First-principles data

Ca₂CdAsSb (space group Cmc2₁, #36) was studied in DFT-PBEsol, where its bulk modulus equals 43 GPa. the Ti-Mn-Ga compound TiMn₂Ga₅ (space group I4/mmm, #139) was studied in DFT (r2SCAN), where its bulk modulus equals 97 GPa. Within DFT-PBEsol, Mg2Pb2Se3Te (space group P1) (remark: doubtful: it relaxed to a cell whose proportions differ from the given one's by over 8%) is found to have a bulk modulus of 34 GPa. AgAlSiTeSe3 (space group P1) was studied in hybrid DFT (HSE06), where its bulk modulus equals 33 GPa. Within DFT-PBEsol, the Sc-Mn-Cu compound Sc₅MnCu₄ (space group P4/mmm, #123) is found to have a bulk modulus of 95 GPa. Within SevenNet-0+D3(BJ) (machine-learned potential), scandium titanium tantalum oxide (ScTiTaO₆) (space group P4₂nm, #102) is found to have a bulk modulus of 206 GPa. ZrPtS₃Te (space group P3m1, #156) was studied in rev-vdW-DF2, where its bulk modulus equals 38 GPa. Within PET-MAD-S 1.6 (machine-learned potential), the Y-Ag-Pd-Bi compound Y₃AgPd₈Bi₄ (space group I4/mmm, #139) is found to have a bulk modulus of 92 GPa. Within EAM (force field), the Ni-Cu compound Ni₅Cu₂ (space group C2/m, #12) is found to have a bulk modulus of 165 GPa. Within PET-OMat-S (machine-learned potential), the Ag-Cu compound Ag₇Cu₂ (space group C2/m, #12) is found to have a bulk modulus of 94 GPa. ordered Hf₀.₅Zr₁.₅Pd (space group P4mm, #99) was studied in hybrid DFT (HSE06), where its bulk modulus equals 132 GPa. RbAgC2 (space group P4/mmm) was studied in DFT-PBEsol, where its bulk modulus equals 31 GPa. Within PET-MAD-S 1.6 (machine-learned potential), Nb2Rh5Pt5 (space group C2/m) is found to have a bulk modulus of 234 GPa. Within DFT-PBEsol, the Cr-Pd-Ag-Au compound Cr₂Pd₂AgAu₃ (space group Fmmm, #69) is found to have a bulk modulus of 164 GPa. Ca2GeO4 (space group Fddd) was studied in DFT-PBEsol, where its bulk modulus equals 98 GPa. Within MACE-MPA-0 (machine-learned potential), the Ca-Rh-Pt-Ga compound CaRhPtGa₂ (space group P4/nmm, #129) is found to have a bulk modulus of 85 GPa. BaHCl (space group P4/nmm) was studied in DFT-PBEsol, where its bulk modulus equals 37 GPa. strontium nickel palladium selenide (Sr₄Ni₃PdSe₈) (space group C2/m, #12) was studied in SevenNet-0 (machine-learned potential) (remark: doubtful: it relaxed to a cell whose proportions differ from the given one's by over 8%), where its bulk modulus equals 32 GPa. Within PET-OMAD-S+D3(BJ) (machine-learned potential), InSbSe (space group Pm, #6) is found to have a bulk modulus of 25 GPa. SrScPd2Al (space group I-4m2) was studied in MACE-MPA-0 (machine-learned potential), where its bulk modulus equals 58 GPa. Within DFT-PBEsol, titanium bismuth phosphide (Ti₆Bi₂P) (space group P6̄2m, #189) is found to have a bulk modulus of 118 GPa. Within DFT (LDA), ordered Ba₀.₅Ca₀.₅O (space group P4/mmm, #123) is found to have a bulk modulus of 99 GPa. the Ti-W-Cu compound TiWCu (space group P4/nmm, #129) was studied in PET-OMat-S (machine-learned potential), where its bulk modulus equals 177 GPa. Pd7Cu5 (space group C2/m) was studied in MEAM (force field), where its bulk modulus equals 163 GPa.